amorphous InGaZnO4 (cooled at 3 K/ps), Ga atom (neighbours O at 1.80, 1.84 and 1.91 Å; H at 1.59 Å; nearest metal Ga at 3.02 Å; 1.59 Å from the defect) at an O vacancy holding one H (charge -1; as H on metal; the missing O was bonded to 2 Ga and 2 Zn; nearest metals Zn at 1.3 Å, Zn at 1.6 Å, Ga at 2.3 Å, In at 2.8 Å and Ga at 3.2 Å)
functional: r2SCAN
remark: such values missed their lab check; a learned potential made the glass; it may ionize in a larger cell; metals trap two of the electrons, and in HSE06 such forms are almost never as stable as charge +1
⁷¹Ga quadrupolar coupling constant C_Q: 20.2 MHz
asymmetry η$_Q$ of the quadrupole coupling tensor: 0.47